First-principles data

YSc3C2Te2 [P3m1] / DFT-PBEsol / calculated E_gap 0.00 eV
Sc3Pd2Pt [P4/mmm] / r2SCAN+rVV10 / electronic DOS in a window of about ±0.2 eV centered on the Fermi energy 0.553 states/eV per atom
TaNi4 [I4/m] / MACE-MPA-0 (machine-learned potential) / average volume per atom 12.1 Å^3/atom
InAuSb2 [Cmmm] / optB88-vdW / electronic DOS in a window of about ±0.2 eV centered on the Fermi energy 0.547 states/eV per atom